DFT results

Formula; Space group; Case; Functional; Result
Pd10Sn2Te3Se; Amm2; -; rev-vdW-DF2; "electronic DOS in a window of about ±0.4 eV centered on the Fermi energy 0.432 states/eV per atom; excess enthalpy over a mechanical mixture of I4/mmm Pd5SnTe2 and I4/mmm Pd5SnSe2 -0.243 meV per atom"
La2ScTe2S2; I4/mmm; -; MACE-MPA-0 (machine-learned potential); lowest zone-center optical phonon frequency (negative if imaginary) 33.91 1/cm
Ti2PdSi2; P4/mbm; -; PBEsol; electronic DOS in a window of about ±0.4 eV centered on the Fermi energy 0.579 states/eV per atom
Cd3STe2; Imm2; (100) facet, 11.1 Å film; SCAN; computed band gap Eg 1.64 eV
Au5Cu2; C2/c; -; HSE03; computed band gap Eg 0.00 eV
YAuO2; P63/mmc; -; MACE-MPA-0+D3(BJ) (machine-learned potential); mean atomic volume 16.7 Å³/atom
chalcopyrite CuInTe2; -; Mn_In center, 25% Mn; PBEsol+DMFT; "largest persistent d-electron local moment in the paramagnet 4.744 μB; largest instantaneous d-shell magnetic moment 4.774 μB"
SnGe2Se2Te; P3m1; Sb_Ge center (site 2 of 4), 1 in 12; LDA; computed energy gap between occupied and unoccupied states 0.000 eV